Calculated properties

## Ru(0001) [P6₃/mmc]/RuAl(111) [Pm3̄m] junction
r2SCAN+rVV10 results
work of separation: 4.75 J m-2
shortest film–substrate distance: 2.39 Å
interfacial contact potential: 0.340 eV

## CuAu₃(100) [Pm3̄m]/LiF(100) [Fm3̄m] junction
r2SCAN+rVV10 results
remark: this method failed a lab check: work of separation
work of separation: 0.491 J m-2

## Co₂MnSi(110) [Fm3̄m]/LiBr(110) [Fm3̄m] junction, coincidence cell 2
r2SCAN+rVV10 results
remark: this method failed a lab check: work of separation
work of separation: 0.636 J m-2

## Cr(110) on VC(001) (rock salt structure)
r2SCAN+rVV10 results
work of separation: 3.40 J m-2
work of adhesion (lesser of the work of separation and twice the metal surface energy): 3.40 J m-2
equilibrium contact angle: 85.1 °
film–substrate separation: 1.52 Å

## Ta(100) [Im3̄m]/RhSi(100) [P2₁3] junction, coincidence cell 2
r2SCAN+rVV10 results
work of separation: 4.31 J m-2
shortest film–substrate distance: 2.49 Å
interfacial contact potential: -0.698 eV

## NaI(100) [Fm3̄m]/Li₂AgSb(110) [F4̄3m] junction
r2SCAN+rVV10 results
work of separation: 0.390 J m-2
shortest film–substrate distance: 2.80 Å
interfacial dipole shift: -1.45 eV

## Ar(111) [Fm3̄m]/V₂O₅(001) [P2₁/m] junction
r2SCAN+rVV10 results
work of separation: 0.122 J m-2
shortest film–substrate distance: 3.47 Å
interfacial dipole shift: -0.0552 eV

## Ca(100) [Fm3̄m]/HfN(100) [Fm3̄m] junction
r2SCAN+rVV10 results
work of separation: 1.06 J m-2
shortest film–substrate distance: 2.67 Å
interfacial contact potential: 0.690 eV

## PaIr₃(100) [Pm3̄m]/SrTiO₃(100) [Pm3̄m] junction
r2SCAN+rVV10 results
remark: this method failed a lab check: work of separation
work of separation: 2.88 J m-2

## Fm-3m NdS(100) on Fm-3m ThP(100)
r2SCAN+rVV10 results
work of separation: 2.03 J m-2
shortest film–substrate distance: 2.88 Å
interfacial contact potential: -0.518 eV

## Ag(111) [Fm3̄m]/TiRu(111) [Pm3̄m] junction
r2SCAN+rVV10 results
work of separation: 2.85 J m-2
shortest film–substrate distance: 2.58 Å
interfacial contact potential: 0.222 eV

## MgSiN₂(120) [Pna2₁]/SnO₂(100) [P4₂/mnm] junction, coincidence cell 3
r2SCAN+rVV10 results
work of separation: 2.69 J m-2
shortest film–substrate distance: 1.66 Å
interfacial dipole shift: -1.75 eV

## I41/a CaMoO4(101) on I4/mmm Ca4Sb2O(001)
r2SCAN+rVV10 results
work of separation: 0.806 J m-2
shortest film–substrate distance: 2.33 Å
interfacial dipole shift: -1.75 eV

## Ir(111) [Fm3̄m]/Co₂Si(001) [Pnma] junction
r2SCAN+rVV10 results
work of separation: 4.82 J m-2
shortest film–substrate distance: 2.37 Å
interfacial contact potential: 0.817 eV

## F-43m ZnTe(110) on Fm-3m SrSe(100)
r2SCAN+rVV10 results
work of separation: 0.256 J m-2
shortest film–substrate distance: 2.55 Å
interfacial dipole shift: 0.971 eV

## ThO₂(110) [Fm3̄m]/CuGaSe₂(101) [I4̄2d] junction, coincidence cell 2
r2SCAN+rVV10 results
work of separation: 0.725 J m-2
shortest film–substrate distance: 1.82 Å
interfacial dipole shift: -1.73 eV

## Fm-3m ScS(100) on Pm-3n Nb3Au(100)
r2SCAN+rVV10 results
work of separation: 2.12 J m-2
shortest film–substrate distance: 2.40 Å
interfacial contact potential: -1.10 eV

## TaS₂(0001) [P6₃/mmc]/Y₃Ge₅(010) [Fdd2] junction, coincidence cell 2
r2SCAN+rVV10 results
work of separation: 1.44 J m-2
shortest film–substrate distance: 2.45 Å
interfacial contact potential: 2.54 eV

## Fm-3m RbF(100) on Amm2 BaTiO3(100)
r2SCAN+rVV10 results
work of separation: 1.75 J m-2
shortest film–substrate distance: 2.06 Å
interfacial dipole shift: -2.69 eV

## SnSe₂(0001) [P3̄m1]/LuPO₄(100) [I4₁/amd] junction
r2SCAN+rVV10 results
work of separation: 0.298 J m-2
shortest film–substrate distance: 3.02 Å
interfacial dipole shift: 0.0558 eV

## HfS₂(0001) [P3̄m1]/Y₃TaO₇(110) [C222₁] junction
r2SCAN+rVV10 results
work of separation: 0.855 J m-2
shortest film–substrate distance: 1.99 Å
interfacial dipole shift: 0.592 eV

## Co(0001) [P6₃/mmc]/InGaO₃(0001) [P6₃/mmc] junction
r2SCAN+rVV10 results
remark: this method failed a lab check: work of separation
work of separation: 1.23 J m-2

## In₂O₃(110) [Ia3̄]/Bi₄Ge₃O₁₂(110) [I4̄3d] junction
r2SCAN+rVV10 results
work of separation: 1.63 J m-2
shortest film–substrate distance: 1.79 Å
interfacial dipole shift: -0.920 eV

## ScF₃(110) [Pm3̄m]/CaSnF₆(011̄2) [R3̄] junction
r2SCAN+rVV10 results
work of separation: 0.912 J m-2
shortest film–substrate distance: 2.10 Å
interfacial dipole shift: 1.63 eV